Calculated properties

Within EAM (force field), W₂Ta [Fmmm, #69] (-1.2% biaxial strain in the (001) plane) is found to have a mean atomic volume of 16.2 Å^3/atom.